compound	space group	case	method	result
Sc$_2$Ru$_4$GaAl	P4/mmm	neutral Sc monovacancy ($\mathrm{V_{Sc}}$) (site 2 of 2), supercell size: 32 atoms	HSEsol	electronic density of states near the Fermi level (within about 0.4 eV) 0.440 states/eV per atom
MgRh$_3$In$_2$	P$\bar{3}$m1	(11$\bar{2}$0) slab, 8.9 Å thick film	PBEsol	E$_{surf}$ 1.69 J/m2
BeZn$_3$Se$_4$	P$\bar{4}$3m	Se-site Cl ($\mathrm{Cl_{Se}}$), 1/16 substitution	PBEsol	total spin magnetic moment of the cell 0.926 μB; maximum local spin moment 0.050 μB
CsKS	P4/nmm	(100) surface, 7.6 Å film	HSEsol	E$_{vac}$ − E$_{CBM}$ 1.11 eV